DFT results

According to r2SCAN molecular dynamics, the recoil ejection of Cl from the surface of HCl-modified H:Si(100)-(2×1) (0.8 added HCl/nm², originally one H per dimer atom) (PKA: outermost Cl with 1 Cl–Si bond to the surface, E_PKA = 5.014 eV, direction: outward normal, cell: 1.18 nm², temperature: 0 K, one trajectory) has a local magnetic moment in the atomic spheres of the Cl at 10.17 fs of 0.00 Bohr magnetons, a local magnetic moment in the atomic spheres of the Cl at 22.44 fs of 0.00 Bohr magnetons, a local magnetic moment in the atomic spheres of the Cl at 35.64 fs of 0.00 Bohr magnetons, a local magnetic moment in the atomic spheres of the Cl at 53.24 fs of 0.32 Bohr magnetons and a local magnetic moment in the atomic spheres of the Cl at 77.44 fs of 0.44 Bohr magnetons.